r2SCAN predicts that a Cu_{Zn} center (site 5 of 6) in Cd2Zn6S5Te3 (No. 156) (1 in 18) (remark: doubtful) has a M_tot per cell of 0.216 μ_B and a largest local magnetic moment (spin contribution) of 0.043 μ_B.